{"compound": "diamond cubic Si", "space_group": "Fd-3m", "system": "Au on Si's site next to interstitial vanadium (V, which isn't a vacancy), charge -1, spin 3/2, about C3v symmetry, nucleus: Au with 4 Si at 2.31 to 2.46 Å and 1 V at 2.61 Å, part of the defect, 2.61 Å from the atom with the most spin", "method": "hybrid DFT (HSE06)", "remark": "transition-metal guests' couplings missed their lab check; sensitive to the k-mesh", "principal ¹⁹⁷Au hyperfine value (smallest in size) [MHz]": 13.2, "principal ¹⁹⁷Au hyperfine value (middle in size) [MHz]": 13.2, "principal ¹⁹⁷Au hyperfine value (largest in size) [MHz]": 17.4, "core-polarization part of the isotropic ¹⁹⁷Au hyperfine coupling [MHz]": -2.17}